DFT results

formula & space group & case & functional & remark & result \\
\hline
tetragonal SrRuO$_3$ & #140 & single silver impurity atom & DFT (r2SCAN) & it replaces Sr; with a chemical potential of -5.42 eV for the replaced atom & heat of solution from its element 0.91 eV \\
Ba$_2$Mn$_3$Sb$_2$O$_2$ & #139 & single silicon impurity atom & DFT (r2SCAN) & it replaces Sb; with a chemical potential of -0.84 eV for the replaced atom & heat of solution from its element -0.16 eV \\
SnGe3 & P-4m2 & dilute Ga solute & DFT (r2SCAN) & it replaces Ge; with a chemical potential of 0.0 eV for the replaced atom & heat of solution from its element -0.15 eV \\
Ir$_3$Ge$_7$ & #229 & single phosphorus impurity atom & DFT (r2SCAN) & it replaces Ge; with a chemical potential of 0.0 eV for the replaced atom & heat of solution from its element 0.28 eV \\
Bi$_3$Se$_4$ & #166 & single aluminum impurity atom & r²SCAN+rVV10 & it replaces Bi; with a chemical potential of 0.0 eV for the replaced atom & heat of solution from its element -0.71 eV \\
Mn$_2$CoAl & #216 & single palladium impurity atom & DFT (r2SCAN) & it replaces Mn; with a chemical potential of -0.08 eV for the replaced atom & heat of solution from its element -0.75 eV \\
CsCl-type TiRe & - & single tin impurity atom & DFT (r2SCAN) & it replaces Re; with a chemical potential of -0.52 eV for the replaced atom & heat of solution from its element -0.66 eV \\
Nb$_6$Zn$_7$ & #166 & single silicon impurity atom & DFT (r2SCAN) & it replaces Zn; with a chemical potential of -0.38 eV for the replaced atom & heat of solution from its element -1.33 eV \\
TiPt$_8$ & #139 & single tellurium impurity atom & DFT (r2SCAN) & it replaces Ti; with a chemical potential of -4.39 eV for the replaced atom & heat of solution from its element 0.49 eV \\
Mo2C & P-31m & dilute W solute & DFT (r2SCAN) & it replaces Mo; with a chemical potential of -0.02 eV for the replaced atom & heat of solution from its element 0.11 eV \\
RuO$_2$ & #136 & single chromium impurity atom & DFT (r2SCAN) & it replaces Ru; with a chemical potential of -1.38 eV for the replaced atom & heat of solution from its element -4.25 eV \\
alpha-Al & - & single barium impurity atom & DFT (r2SCAN) & it replaces Al & heat of solution from its element 2.84 eV; heat of solution at saturation 4.24 eV; change of volume 32.2 Å³ per solute atom; strongest binding with a neighbouring vacancy 1.17 eV \\
Co2Si-type Ni$_2$Ge & - & single antimony impurity atom & DFT (r2SCAN) & it replaces Ge; with a chemical potential of -0.4 eV for the replaced atom & heat of solution from its element 0.57 eV \\
Pd & Fm-3m & dilute Sn solute & DFT (r2SCAN) & it replaces Pd & heat of solution from its element -2.09 eV; heat of solution at saturation 0.09 eV; change of volume 3.4 Å³ per solute atom \\
CaAg$_2$Ge$_2$ & #139 & dilute boron-on-germanium substitution (B$_{Ge}$) & DFT (r2SCAN) & with a chemical potential of -0.09 eV for the replaced atom & heat of solution from its element 1.54 eV \\
CoFe$_2$Se$_4$ & #12 & single manganese impurity atom & DFT (r2SCAN) & it replaces Fe; with a chemical potential of -0.56 eV for the replaced atom & heat of solution from its element -1.46 eV \\
La$_3$HfBi$_5$ & #193 & single copper impurity atom & r²SCAN+rVV10 & it replaces Hf; with a chemical potential of -0.98 eV for the replaced atom & heat of solution from its element 1.29 eV \\
TaRhGe & #62 & single tellurium impurity atom & DFT (r2SCAN) & it replaces Ge; with a chemical potential of -0.69 eV for the replaced atom & heat of solution from its element 1.23 eV \\
Pd$_3$B & #62 & dilute oxygen-on-boron substitution (O$_{B}$) & DFT (r2SCAN) & with a chemical potential of -0.56 eV for the replaced atom & heat of solution from its element 0.34 eV \\
ordered Hf$_{0.125}$Ti$_{0.875}$N & #225 & single barium impurity atom & DFT (r2SCAN) & it replaces Ti; with a chemical potential of -2.13 eV for the replaced atom & heat of solution from its element 5.87 eV \\
CaPt$_2$ & #194 & single gallium impurity atom & DFT (r2SCAN) & it replaces Pt; with a chemical potential of -0.75 eV for the replaced atom & heat of solution from its element -1.03 eV \\
L10 NiCu & - & single manganese impurity atom & DFT (r2SCAN) & it replaces Cu; with a chemical potential of 0.0 eV for the replaced atom & heat of solution from its element -0.78 eV \\
C54 TiGe$_2$ & #70 & single magnesium impurity atom & DFT (r2SCAN) & it replaces Ge; with a chemical potential of 0.0 eV for the replaced atom & heat of solution from its element 0.57 eV \\
Hf2Ga & I4/mcm & dilute Cr solute & DFT (r2SCAN) & it replaces Ga; with a chemical potential of -1.4 eV for the replaced atom & heat of solution from its element 0.68 eV \\
cubic SnTe & - & single antimony impurity atom & r²SCAN+rVV10 & it replaces Te; with a chemical potential of -0.57 eV for the replaced atom & heat of solution from its element 0.10 eV \\
ZrMn$_6$Ge$_6$ & #191 & single molybdenum impurity atom & DFT (r2SCAN) & it replaces Mn; with a chemical potential of -0.31 eV for the replaced atom & heat of solution from its element 0.08 eV \\
SrCo$_2$Ge$_2$ & #139 & single barium impurity atom & DFT (r2SCAN) & it replaces Sr; with a chemical potential of -1.39 eV for the replaced atom & heat of solution from its element -0.95 eV \\
Nb$_3$GaC & #63 & dilute boron-on-carbon substitution (B$_{C}$) & DFT (r2SCAN) & with a chemical potential of -1.79 eV for the replaced atom & heat of solution from its element -1.33 eV \\
Co$_{23}$B$_6$ & #225 & dilute titanium-on-cobalt substitution (Ti$_{Co}$) & DFT (r2SCAN) & with a chemical potential of 0.0 eV for the replaced atom & heat of solution from its element -2.03 eV \\
YNi$_{12}$B$_6$ & #166 & single aluminum impurity atom & DFT (r2SCAN) & it replaces Ni; with a chemical potential of -0.29 eV for the replaced atom & heat of solution from its element -0.66 eV \\
SrPdBi & Pnma & dilute Mn solute & r²SCAN+rVV10 & it replaces Pd; with a chemical potential of -0.45 eV for the replaced atom & heat of solution from its element 0.30 eV \\
Pt$_5$Se$_4$ & #14 & single phosphorus impurity atom & DFT (r2SCAN) & it replaces Se; with a chemical potential of -0.84 eV for the replaced atom & heat of solution from its element -1.06 eV \\